Simulation summary

## SmPtGe2 (space group #71)
r2SCAN results
Sm 5d orbital occupancy per atom: 2.2
occupied Sm 5d band center relative to the Fermi level: -2.97 eV
Pt 5d orbital occupancy per atom: 8.9
occupied Pt 5d band center relative to the Fermi level: -4.28 eV
Ge 4s orbital occupancy per atom: 1.4
occupied Ge 4s band center relative to the Fermi level: -9.11 eV

## Ca2Ag5Ga2 (space group #123)
r2SCAN results
atomic volume: 20.5 Å³/atom

## Na2NiV2O4F6·2H2O (space group #14)
HSE06 results
theoretical direct band gap: 4.22 eV

## TiCo3Ir2Al2 (space group #115)
r2SCAN results
reflectance at a wavelength of 450 nm: 52 %
reflectance at a wavelength of 550 nm: 53 %
reflectance at a wavelength of 633 nm: 56 %
reflectance at a wavelength of 650 nm: 55 %

## TbAgSe2 (space group I41md)
HSE06 results
remark: 4f levels left out
theoretical band gap: 1.43 eV

## AgGa2AsSe2 (space group #119)
r2SCAN+rVV10 results
G-modulus: 23.2 GPa
Young's modulus: 62.1 GPa
Poisson's ratio: 0.34
crystal density: 5.57 g/cc
bulk modulus: 64.4 GPa
universal anisotropy index A^U: 0.53

## Rh5ZnGa4 (space group #123)
r2SCAN results
shortest Rh–Ga bond length: 2.54 angstrom
shortest Rh–Zn bond length: 2.62 angstrom

## Ba2CuAu (space group Pmc21)
r2SCAN results
Fermi-level DOS projected onto Ba 5d orbitals (per eV per Ba atom): 0.81
Fermi-level DOS projected onto Cu 3d orbitals (per eV per Cu atom): 0.049
Fermi-level DOS projected onto Au 5d orbitals (per eV per Au atom): 0.040

## AgMoF6 (space group #2)
r2SCAN+U results
hole effective density of states (Nv) at 300 K: 9.3e+19 cm⁻³
splitting between the top valence band and the next same-spin band: 0.60 eV
separation of the valence-band edges of the two spin channels: 0.49 eV

## TlF3 (space group #204)
r2SCAN results
mean Bader effective charge QB of Tl: 2.01 e
mean Bader effective charge QB of F: -0.67 e

## C14H9F5N2O2 (space group #4)
r2SCAN+rVV10 results
C 2p orbital occupancy per atom: 2.5
mean energy of the filled carbon 2p states measured from the valence band edge: -4.87 eV
H 1s orbital occupancy per atom: 0.6
mean energy of the filled hydrogen 1s states measured from the valence band edge: -5.91 eV
O 2p orbital occupancy per atom: 4.7
mean energy of the filled oxygen 2p states measured from the valence band edge: -2.40 eV

## C4H14N2O10Te2V2 (space group P21/c)
r2SCAN+U+rVV10 results
shortest N–H bond length: 1.03 angstrom
shortest H–C bond length: 1.09 angstrom
shortest V–O bond length: 1.63 angstrom
shortest H–O bond length: 1.78 angstrom
shortest O–Te bond length: 1.90 angstrom